First-principles data

Task: estimate the rev-vdW-DF2 result for Sc2PSe [P4/mmm].
Answer: DOS near E_F (about ±0.2 eV) 0.385 states/eV per atom and ⟨v_F⟩ 6.352 10⁵ m/s

Task: estimate the r2SCAN+SOC result for Ca5Ag [P4/mmm].
Answer: cell volume per atom 36.7 Å^3/atom